First-principles data

HB<sub>2</sub>O<sub>2</sub> [No. 122] / PBE / computed minimum direct energy gap: 5.06 eV
PdTiF<sub>8</sub> (palladium titanium fluoride) [No. 44] / PBE / computed minimum direct energy gap: 1.34 eV
CrCsO₂ [Pna2₁, No. 33] / r2SCAN+U+rVV10 / computed minimum direct energy gap: 0.62 eV
Cs3NiO4 [I-42m] / r2SCAN+rVV10 / computed minimum direct energy gap: 0.65 eV
ThPb₂F₈ [P4/mmm, No. 123] / HSE06 / computed minimum direct energy gap: 6.12 eV / density ρ: 6.10 g/cc / formation energy ΔE<sub>cp</sub> relative to the most competing phases: 181 meV atom⁻¹
Be<sub>2</sub>PdS<sub>3</sub> (beryllium palladium sulfide) [No. 115] / HSEsol / computed minimum direct energy gap: 2.10 eV / density ρ: 3.96 g/cc / formation energy ΔE<sub>cp</sub> relative to the most competing phases: 5 meV atom⁻¹
NaB<sub>3</sub>P [No. 164] / HSE06 / computed minimum direct energy gap: 3.87 eV / density ρ: 2.15 g/cc / formation energy ΔE<sub>cp</sub> relative to the most competing phases: 120 meV atom⁻¹
Be<sub>2</sub>(BO<sub>3</sub>)F·H<sub>2</sub>O [No. 1] / r2SCAN / computed minimum direct energy gap: 6.78 eV
Dion–Jacobson rubidium lanthanum tantalate / HSE06 / computed minimum direct energy gap: 4.07 eV / density ρ: 6.84 g/cc / formation energy ΔE<sub>cp</sub> relative to the most competing phases: 15 meV atom⁻¹
Zn3BeSe4 [P-43m] / HSE06 / computed minimum direct energy gap: 2.93 eV / density ρ: 5.03 g/cc / formation energy ΔE<sub>cp</sub> relative to the most competing phases: 21 meV atom⁻¹
Hg<sub>2</sub>TeI<sub>2</sub> [No. 4] / HSE06 / computed minimum direct energy gap: 2.28 eV / density ρ: 6.30 g/cc / formation energy ΔE<sub>cp</sub> relative to the most competing phases: 11 meV atom⁻¹
MgB2O4 [P21/c] / r2SCAN / computed minimum direct energy gap: 6.18 eV
Na4SiO4 [Cmcm] / HSE06 / computed minimum direct energy gap: 4.80 eV / density ρ: 2.66 g/cc / formation energy ΔE<sub>cp</sub> relative to the most competing phases: 72 meV atom⁻¹; vs measured: Na4SiO4 (hexagonal): density 2.5 g/cm³
LaSbSiO<sub>6</sub> [No. 163] / HSE06 / computed minimum direct energy gap: 5.94 eV
HfZrO<sub>2</sub> (hafnium zirconium oxide) [No. 174] / HSE06 / computed minimum direct energy gap: 0.21 eV
CsAu2As [Pnma] / HSE06 / computed minimum direct energy gap: 2.12 eV
LiBa2IO6 [Fm-3m] / HSE06 / computed minimum direct energy gap: 4.21 eV
K<sub>8</sub>I<sub>7</sub> (potassium iodide) [No. 225] / HSE06 / computed minimum direct energy gap: 1.58 eV
Ag<sub>3</sub>SeF [No. 146] / HSE06 / computed minimum direct energy gap: 1.56 eV
double perovskite La<sub>2</sub>MgHfO<sub>6</sub> / r2SCAN / computed minimum direct energy gap: 4.99 eV
thallium chloride (TlCl) [No. 187] / HSE06 / computed minimum direct energy gap: 3.22 eV; vs measured: TlCl (Pm-3m): smallest direct gap 3.42 eV
RaCa2Bi2 [Cmc21] / HSE06 / computed minimum direct energy gap: 1.12 eV
Tl2PbSb2O5 [Cm], no spin / vdW-DF-cx / computed minimum direct energy gap: 1.58 eV
NaBC [P63/mmc] / HSE06 / computed minimum direct energy gap: 1.47 eV